Simulation summary

Q: What does GGA-PBEsol give for triclinic ordered In$_{0.75}$Ga$_{0.25}$Te [No. 2]?
A: The lowest optical phonon frequency at Γ (imaginary shown as negative) is 55.66 cm⁻¹.